Calculated properties

[HISS] CoTi4(1 0 0) [I4/m, No. 87], 10.5 Å thick (remark: doubtful: it includes the strain energy of another functional's geometry): surface energy γ = 2.34 J/m^2
[r2SCAN] Be2Ge2PSb2As [P1]: average distance d_avg from Sb to the 4 nearest atoms = 2.542 angstrom
[r2SCAN] HgCsFCl2(0 1 0) [P2_1/m, No. 11], 6.7 Å thick (remark: doubtful: the cells may differ in a second way, such as a distortion that only some of them made, so their differences needn't come from the stated change): valence band maximum below the vacuum level = 6.44 eV
[r2SCAN] ordered Ba0.5Sr0.5Mg2 [F-43m, No. 216], neutral native Ba interstitial (Ba_i), 24 atoms/cell: DOS near EF (about ±0.4 eV) = 0.714 states/eV per atom